| Formula | Case | Method | Remark | Isotropic component of the ¹⁷O hyperfine tensor [MHz] | Smallest-magnitude principal value of the ¹⁷O hyperfine tensor [MHz] | ¹⁷O HFC tensor principal value of intermediate magnitude [MHz] | Principal ¹⁷O hyperfine coupling constant of largest magnitude [MHz] |
|---|---|---|---|---|---|---|---|
| amorphous InGaZnO4 of low density (5.24 g/cm³) | O atom (neighbours Ga at 1.87 Å (which has 4 O), Zn at 1.88 Å (4 O), In at 2.07 Å (3 O); 3.45 Å from the defect) at an O vacancy holding one H (charge 0; as H on metal; the missing O was bonded to 2 Ga and 2 Zn; nearest metals Ga at 1.7 Å, Zn at 2.5 Å, Ga at 2.9 Å, In at 3.3 Å and Zn at 3.5 Å) | HSE06 on r2SCAN geometries | not checked against measurements; a learned potential made the glass; this form is never the stable one in HSE06 | -50.2 | -40.2 | -40.6 | -69.8 |